Relaxed structures from a DFT study of interstitial V at the 30° Shockley partial in Si (Fd-3m)

They can include metastable forms and reference structures, such as a clean host or a free molecule. Learned potentials proposed many of the starting structures, and made any amorphous part.

The defect in the dipole's cell (Si576V, charge +2, net moment 3 μB), relaxed in r2SCAN:
577
Lattice="20.5541 -18.8822 0.9265 19.5229 18.8822 -0.7957 0 0 15.3992" pbc="T T T"
Si 11.994 9.025 -0.32
Si 27.564 9.833 -0.261
Si 16.5 5.888 -0.152
Si 25.378 6.674 -0.174
Si 25.362 9.024 -0.183
Si 14.233 9.806 -0.205
Si 14.261 12.174 -0.184
Si 16.551 3.532 -0.086
Si 23.223 3.534 -0.07
Si 23.169 5.886 -0.124
Si 18.725 6.667 -0.124
Si 18.707 9.023 -0.139
Si 20.93 9.806 -0.134
Si 20.94 12.162 -0.106
Si 16.502 12.949 -0.118
Si 23.158 12.948 -0.131
Si 23.193 15.304 -0.066
Si 21.016 2.74 -0.047
Si 16.561 15.308 -0.044
Si 18.803 16.104 -0.019
Si 12.378 -0.41 0.14
Si 18.909 -0.399 0.081
Si 14.551 0.389 0.067
Si 21.112 0.387 0.061
Si 12.422 -2.776 0.266
Si 25.752 -2.778 0.254
Si 28.087 -6.67 0.403
Si 10.289 -6.03 0.436
Si 10.283 -3.722 0.436
Si 30.337 -3.471 0.445
Si 30.325 -5.86 0.504
Si 8.048 -6.718 0.557
Si 5.876 -2.773 0.671
Si 32.597 -2.726 0.817
Si 5.95 -0.392 0.848
Si 3.785 0.408 0.94
Si 39.554 -0.411 1.066
Si 37.366 0.4 1.117
Si 32.795 -0.371 1.217
Si 4.065 2.762 1.163
Si 6.334 3.527 1.243
Si 6.378 5.891 1.319
Si 33.164 3.64 1.426
Si 33.149 5.976 1.485
Si 8.627 6.643 1.518
Si 28.688 6.741 1.636
Si 28.688 9.079 1.638
Si 10.877 9.831 1.579
Si 9.184 -0.623 1.716
Si 10.95 2.693 1.679
Si 30.952 2.95 1.697
Si 13.137 5.878 1.679
Si 26.504 5.895 1.734
Si 15.358 9.029 1.735
Si 13.174 3.515 1.761
Si 26.553 3.536 1.802
Si 19.841 5.881 1.811
Si 15.367 6.667 1.757
Si 22.057 6.665 1.802
Si 22.037 9.018 1.788
Si 17.59 9.808 1.782
Si 24.252 9.8 1.752
Si 24.254 12.149 1.776
Si 17.608 12.167 1.811
Si 19.837 12.951 1.828
Si 28.823 -0.391 1.933
Si 17.679 2.744 1.862
Si 24.348 2.745 1.85
Si 19.896 3.527 1.868
Si 19.887 15.308 1.9
Si 22.112 16.105 1.883
Si 15.595 -0.399 2.041
Si 22.254 -0.408 1.98
Si 11.245 0.368 2.037
Si 17.8 0.392 2.004
Si 24.454 0.395 1.963
Si 17.975 -16.114 2.099
Si 20.199 -15.318 2.08
Si 20.174 -3.537 2.113
Si 15.726 -2.752 2.128
Si 22.392 -2.758 2.121
Si 20.245 -12.96 2.152
Si 22.475 -12.178 2.168
Si 15.84 -12.143 2.206
Si 15.828 -9.796 2.231
Si 22.489 -9.818 2.197
Si 18.045 -9.021 2.193
Si 24.723 -9.041 2.244
Si 18.017 -6.669 2.18
Si 24.711 -6.678 2.223
Si 13.573 -5.901 2.244
Si 20.234 -5.891 2.17
Si 13.527 -3.548 2.192
Si 26.906 -3.526 2.224
Si 26.946 -5.894 2.301
Si 9.169 -2.882 2.328
Si 29.145 -2.721 2.297
Si 30.911 0.643 2.302
Si 29.201 -9.857 2.402
Si 11.391 -9.055 2.353
Si 11.376 -6.718 2.372
Si 31.453 -6.669 2.464
Si 6.941 -5.954 2.502
Si 6.96 -3.616 2.546
Si 33.699 -5.908 2.654
Si 33.746 -3.541 2.731
Si 7.254 0.364 2.697
Si 36.011 -2.775 2.811
Si 2.716 -0.409 2.859
Si 0.525 0.398 2.91
Si 36.264 -0.417 3.017
Si 34.096 0.41 3.105
Si 7.478 2.704 3.151
Si 34.209 2.784 3.315
Si 32.036 6.729 3.431
Si 9.748 3.431 3.536
Si 9.754 5.822 3.477
Si 11.994 9.026 3.532
Si 29.775 3.731 3.579
Si 29.796 6.04 3.555
Si 11.989 6.645 3.578
Si 14.231 9.813 3.647
Si 27.579 9.818 3.593
Si 14.318 2.736 3.728
Si 27.647 2.773 3.731
Si 16.495 5.883 3.699
Si 23.181 5.883 3.724
Si 18.72 6.665 3.727
Si 25.392 6.67 3.674
Si 18.706 9.022 3.71
Si 25.37 9.023 3.663
Si 20.93 9.807 3.716
Si 14.253 12.183 3.67
Si 20.945 12.164 3.742
Si 23.167 12.95 3.716
Si 16.494 12.954 3.737
Si 27.697 0.413 3.839
Si 21.028 2.741 3.8
Si 16.544 3.526 3.767
Si 23.237 3.53 3.779
Si 16.546 15.313 3.814
Si 23.214 15.307 3.779
Si 18.785 16.105 3.836
Si 18.951 -0.397 3.92
Si 25.528 -0.406 3.913
Si 14.439 0.387 3.949
Si 21.155 0.389 3.904
Si 21.279 -16.117 3.997
Si 16.897 -15.306 4.046
Si 23.521 -15.323 4.022
Si 19.056 -2.75 4.028
Si 12.225 -0.427 4.047
Si 16.925 -12.95 4.114
Si 23.578 -12.964 4.096
Si 19.145 -12.168 4.086
Si 19.149 -9.812 4.115
Si 21.373 -9.033 4.119
Si 21.351 -6.677 4.104
Si 16.905 -5.889 4.106
Si 23.577 -5.901 4.132
Si 16.847 -3.537 4.053
Si 23.523 -3.545 4.067
Si 12.415 -2.773 4.123
Si 25.745 -2.752 4.11
Si 25.82 -12.19 4.161
Si 12.512 -9.822 4.248
Si 25.844 -9.823 4.183
Si 14.718 -9.022 4.166
Si 14.694 -6.674 4.157
Si 28.085 -9.046 4.299
Si 28.093 -6.666 4.253
Si 10.245 -5.91 4.295
Si 30.332 -5.851 4.348
Si 10.224 -3.55 4.3
Si 30.352 -3.461 4.294
Si 8.046 -6.718 4.41
Si 5.917 -2.793 4.514
Si 6.13 -0.431 4.636
Si 32.631 -2.741 4.654
Si 3.922 0.39 4.744
Si 30.925 0.613 4.776
Si 39.476 -0.408 4.946
Si 32.982 -0.409 5.008
Si 37.277 0.401 5.01
Si 4.084 2.753 5.002
Si 6.347 3.517 5.077
Si 6.386 5.885 5.16
Si 33.139 3.626 5.261
Si 33.146 5.962 5.331
Si 30.94 2.875 5.397
Si 8.632 6.642 5.363
Si 10.875 9.837 5.428
Si 10.923 2.68 5.544
Si 13.128 5.867 5.533
Si 28.697 6.727 5.518
Si 28.691 9.064 5.51
Si 13.159 3.5 5.616
Si 26.501 5.904 5.598
Si 15.361 6.66 5.607
Si 22.061 6.663 5.648
Si 15.356 9.024 5.582
Si 22.038 9.016 5.636
Si 17.589 9.804 5.631
Si 24.253 9.794 5.6
Si 24.25 12.144 5.629
Si 28.973 -0.375 5.7
Si 17.686 2.745 5.708
Si 24.343 2.744 5.715
Si 19.902 3.528 5.715
Si 26.536 3.553 5.654
Si 19.845 5.881 5.657
Si 17.611 12.164 5.656
Si 19.84 12.951 5.674
Si 19.892 15.308 5.741
Si 22.12 16.105 5.722
Si 15.631 -0.4 5.847
Si 17.828 0.393 5.826
Si 24.446 0.392 5.835
Si 20.186 -15.318 5.935
Si 22.249 -0.405 5.855
Si 17.957 -16.115 5.958
Si 20.238 -12.961 6.005
Si 22.469 -12.175 6.021
Si 22.488 -9.816 6.048
Si 18.043 -9.022 6.045
Si 18.015 -6.67 6.034
Si 20.233 -5.891 6.022
Si 13.533 -3.553 6.041
Si 20.174 -3.537 5.965
Si 15.731 -2.753 5.97
Si 22.391 -2.757 5.972
Si 11.088 0.348 5.987
Si 15.834 -12.148 6.052
Si 15.827 -9.8 6.082
Si 24.722 -9.038 6.095
Si 24.714 -6.675 6.072
Si 13.577 -5.904 6.086
Si 26.949 -5.888 6.147
Si 26.916 -3.52 6.067
Si 29.153 -2.705 6.138
Si 11.39 -9.061 6.177
Si 11.38 -6.725 6.173
Si 29.202 -9.857 6.25
Si 31.447 -6.662 6.317
Si 9.142 -2.873 6.306
Si 6.936 -5.959 6.358
Si 6.942 -3.622 6.426
Si 33.691 -5.902 6.516
Si 33.734 -3.534 6.6
Si 7.088 0.393 6.65
Si 35.994 -2.767 6.674
Si 2.768 -0.407 6.651
Si 0.572 0.398 6.715
Si 36.148 -0.403 6.927
Si 9.139 -0.621 6.96
Si 33.942 0.427 7.03
Si 7.448 2.723 7.021
Si 34.163 2.786 7.168
Si 9.746 5.828 7.33
Si 32.034 6.726 7.277
Si 9.732 3.44 7.392
Si 29.847 3.553 7.404
Si 29.837 5.914 7.396
Si 11.984 6.647 7.428
Si 11.994 9.026 7.379
Si 27.569 9.823 7.441
Si 16.5 5.888 7.547
Si 25.381 6.673 7.527
Si 25.364 9.021 7.517
Si 14.233 9.807 7.495
Si 14.26 12.174 7.515
Si 27.839 0.419 7.641
Si 14.332 2.736 7.574
Si 27.662 2.764 7.563
Si 16.553 3.532 7.614
Si 23.225 3.531 7.631
Si 23.173 5.883 7.576
Si 18.726 6.667 7.576
Si 18.707 9.023 7.56
Si 20.93 9.806 7.565
Si 20.939 12.162 7.593
Si 23.158 12.946 7.567
Si 16.501 12.95 7.581
Si 23.192 15.303 7.632
Si 25.632 -0.404 7.734
Si 21.019 2.739 7.654
Si 16.559 15.309 7.655
Si 18.8 16.104 7.681
Si 21.289 -16.117 7.839
Si 12.378 -0.41 7.839
Si 18.917 -0.399 7.781
Si 14.55 0.389 7.767
Si 21.123 0.386 7.761
Si 16.865 -15.313 7.901
Si 23.53 -15.326 7.861
Si 23.582 -12.967 7.939
Si 19.136 -12.172 7.937
Si 16.84 -3.536 7.904
Si 23.529 -3.541 7.913
Si 19.049 -2.751 7.878
Si 16.913 -12.956 7.965
Si 25.825 -12.197 8.005
Si 19.148 -9.815 7.965
Si 25.845 -9.828 8.03
Si 14.711 -9.028 8.016
Si 21.372 -9.033 7.969
Si 14.684 -6.678 8.009
Si 21.354 -6.676 7.952
Si 16.895 -5.889 7.957
Si 23.581 -5.898 7.98
Si 12.422 -2.777 7.965
Si 25.755 -2.753 7.952
Si 12.497 -9.811 8.097
Si 28.084 -9.047 8.147
Si 28.088 -6.667 8.102
Si 10.289 -6.032 8.136
Si 10.283 -3.724 8.136
Si 30.331 -3.452 8.145
Si 30.322 -5.844 8.202
Si 8.05 -6.726 8.258
Si 5.875 -2.773 8.37
Si 32.598 -2.722 8.524
Si 5.946 -0.392 8.545
Si 3.78 0.408 8.636
Si 39.546 -0.41 8.763
Si 37.356 0.398 8.814
Si 4.064 2.761 8.861
Si 6.332 3.527 8.942
Si 32.817 -0.38 8.968
Si 6.377 5.891 9.018
Si 33.122 3.617 9.136
Si 33.14 5.955 9.18
Si 8.626 6.643 9.217
Si 28.703 6.714 9.318
Si 28.693 9.056 9.338
Si 10.876 9.834 9.277
Si 9.182 -0.623 9.415
Si 10.95 2.694 9.379
Si 30.917 2.88 9.375
Si 13.137 5.878 9.378
Si 26.507 5.899 9.44
Si 15.358 9.029 9.434
Si 13.174 3.515 9.46
Si 26.543 3.547 9.486
Si 19.843 5.881 9.51
Si 15.367 6.667 9.457
Si 22.059 6.665 9.501
Si 22.038 9.017 9.487
Si 17.59 9.808 9.481
Si 24.253 9.799 9.451
Si 24.254 12.148 9.475
Si 17.608 12.167 9.509
Si 19.837 12.951 9.527
Si 28.832 -0.39 9.648
Si 24.479 0.39 9.641
Si 17.681 2.744 9.563
Si 24.349 2.742 9.555
Si 19.899 3.527 9.569
Si 19.887 15.308 9.598
Si 22.112 16.104 9.581
Si 15.595 -0.399 9.74
Si 22.273 -0.405 9.679
Si 11.244 0.368 9.736
Si 17.801 0.392 9.701
Si 17.966 -16.116 9.795
Si 20.192 -15.319 9.778
Si 20.176 -3.537 9.812
Si 15.725 -2.753 9.827
Si 22.394 -2.757 9.816
Si 20.242 -12.963 9.85
Si 15.828 -12.152 9.905
Si 22.472 -12.18 9.867
Si 15.825 -9.803 9.93
Si 22.487 -9.821 9.896
Si 18.041 -9.024 9.892
Si 24.72 -9.045 9.943
Si 18.016 -6.671 9.879
Si 24.707 -6.684 9.921
Si 13.572 -5.902 9.942
Si 20.234 -5.891 9.869
Si 13.527 -3.55 9.891
Si 26.899 -3.537 9.916
Si 30.888 0.615 9.945
Si 11.39 -9.059 10.05
Si 26.939 -5.899 9.999
Si 9.168 -2.882 10.027
Si 29.123 -2.717 10
Si 29.201 -9.857 10.1
Si 11.376 -6.721 10.072
Si 31.452 -6.666 10.159
Si 6.941 -5.954 10.199
Si 6.959 -3.616 10.245
Si 33.7 -5.911 10.357
Si 33.746 -3.547 10.429
Si 7.251 0.365 10.395
Si 36.012 -2.777 10.513
Si 2.714 -0.409 10.557
Si 0.523 0.398 10.607
Si 36.287 -0.423 10.733
Si 34.124 0.386 10.814
Si 7.477 2.705 10.85
Si 34.208 2.764 11.004
Si 32.034 6.724 11.124
Si 9.748 3.431 11.235
Si 9.753 5.822 11.176
Si 11.994 9.025 11.23
Si 29.786 3.71 11.272
Si 29.799 6.023 11.256
Si 11.988 6.645 11.276
Si 14.231 9.81 11.347
Si 27.58 9.818 11.283
Si 14.318 2.736 11.427
Si 27.651 2.77 11.411
Si 16.494 5.883 11.398
Si 23.181 5.884 11.424
Si 18.72 6.665 11.426
Si 25.392 6.674 11.372
Si 18.706 9.022 11.409
Si 25.369 9.025 11.367
Si 20.93 9.807 11.414
Si 14.255 12.18 11.37
Si 20.945 12.164 11.441
Si 23.167 12.95 11.415
Si 16.496 12.95 11.437
Si 27.691 0.409 11.536
Si 21.029 2.741 11.504
Si 16.543 3.526 11.466
Si 23.239 3.532 11.478
Si 16.55 15.309 11.512
Si 23.214 15.308 11.478
Si 18.789 16.104 11.537
Si 18.95 -0.397 11.617
Si 25.524 -0.411 11.615
Si 14.438 0.386 11.647
Si 21.153 0.389 11.594
Si 21.278 -16.117 11.694
Si 16.891 -15.31 11.745
Si 23.52 -15.323 11.72
Si 19.055 -2.75 11.725
Si 12.225 -0.427 11.745
Si 16.923 -12.954 11.81
Si 23.577 -12.965 11.794
Si 19.143 -12.17 11.785
Si 19.147 -9.814 11.813
Si 21.371 -9.035 11.818
Si 21.349 -6.679 11.802
Si 16.904 -5.89 11.805
Si 23.575 -5.904 11.83
Si 16.847 -3.538 11.751
Si 23.519 -3.548 11.764
Si 12.415 -2.772 11.822
Si 25.741 -2.758 11.802
Si 25.819 -12.192 11.86
Si 12.512 -9.826 11.945
Si 25.843 -9.825 11.882
Si 14.717 -9.024 11.864
Si 14.694 -6.675 11.855
Si 28.091 -6.669 11.949
Si 28.084 -9.048 11.998
Si 10.245 -5.909 11.992
Si 30.331 -5.855 12.047
Si 10.224 -3.549 11.999
Si 30.345 -3.466 11.981
Si 8.046 -6.718 12.107
Si 5.916 -2.792 12.212
Si 6.129 -0.43 12.335
Si 32.627 -2.746 12.351
Si 3.921 0.39 12.443
Si 30.94 0.596 12.436
Si 33.001 -0.416 12.717
Si 39.493 -0.411 12.653
Si 37.301 0.398 12.713
Si 4.084 2.753 12.701
Si 6.347 3.517 12.776
Si 6.386 5.885 12.859
Si 33.163 3.619 12.961
Si 33.148 5.959 13.021
Si 30.962 2.868 13.108
Si 8.632 6.641 13.062
Si 10.876 9.834 13.128
Si 10.922 2.68 13.244
Si 13.127 5.867 13.232
Si 28.686 6.746 13.193
Si 28.688 9.081 13.206
Si 13.158 3.5 13.315
Si 26.552 3.548 13.332
Si 26.499 5.904 13.301
Si 15.361 6.659 13.307
Si 22.059 6.665 13.346
Si 15.356 9.022 13.282
Si 22.036 9.017 13.335
Si 17.589 9.803 13.331
Si 24.251 9.798 13.3
Si 24.25 12.147 13.329
Si 28.976 -0.424 13.38
Si 17.683 2.745 13.408
Si 24.347 2.748 13.419
Si 19.899 3.528 13.414
Si 19.843 5.882 13.357
Si 17.612 12.162 13.356
Si 19.841 12.95 13.374
Si 19.895 15.307 13.441
Si 22.122 16.106 13.422
Si 15.63 -0.4 13.545
Si 17.826 0.393 13.523
Si 24.417 0.394 13.512
Si 20.191 -15.318 13.634
Si 22.227 -0.409 13.551
Si 17.964 -16.116 13.651
Si 20.24 -12.961 13.703
Si 15.837 -12.15 13.75
Si 22.469 -12.176 13.72
Si 22.487 -9.817 13.747
Si 18.043 -9.024 13.744
Si 18.013 -6.672 13.733
Si 20.231 -5.893 13.721
Si 13.533 -3.551 13.74
Si 20.17 -3.54 13.664
Si 15.731 -2.752 13.669
Si 22.386 -2.76 13.668
Si 11.088 0.348 13.686
Si 15.826 -9.801 13.779
Si 24.721 -9.041 13.795
Si 24.71 -6.679 13.77
Si 13.578 -5.903 13.784
Si 26.946 -5.898 13.846
Si 26.905 -3.533 13.759
Si 29.15 -2.744 13.844
Si 29.202 -9.858 13.95
Si 11.391 -9.056 13.872
Si 11.38 -6.721 13.872
Si 31.449 -6.666 14.013
Si 9.142 -2.872 14.005
Si 6.935 -5.956 14.055
Si 6.942 -3.62 14.124
Si 33.693 -5.905 14.216
Si 33.736 -3.535 14.294
Si 7.088 0.393 14.349
Si 35.999 -2.771 14.372
Si 2.777 -0.407 14.355
Si 0.584 0.398 14.419
Si 36.173 -0.409 14.629
Si 9.14 -0.62 14.66
Si 33.972 0.43 14.711
Si 7.448 2.723 14.72
Si 34.189 2.789 14.864
Si 9.746 5.827 15.03
Si 32.059 6.741 14.971
Si 9.733 3.439 15.092
Si 29.854 3.672 15.106
Si 29.833 6.014 15.095
Si 11.985 6.645 15.127
Si 27.726 0.358 15.329
V 30.081 1.17 15.281
Si 14.331 2.736 15.273
Si 27.673 2.759 15.259
Si 25.531 -0.435 15.432
Si 21.293 -16.117 15.538
Si 16.888 -15.31 15.599
Si 23.533 -15.325 15.561
Si 23.583 -12.966 15.639
Si 19.141 -12.17 15.637
Si 16.839 -3.535 15.604
Si 23.518 -3.546 15.613
Si 19.048 -2.751 15.578
Si 16.918 -12.952 15.663
Si 25.826 -12.198 15.705
Si 19.148 -9.814 15.664
Si 25.845 -9.829 15.73
Si 14.716 -9.023 15.715
Si 21.373 -9.034 15.669
Si 14.684 -6.675 15.708
Si 21.352 -6.677 15.652
Si 16.896 -5.888 15.657
Si 23.58 -5.903 15.68
Si 12.499 -9.796 15.795
Si 28.084 -9.05 15.848
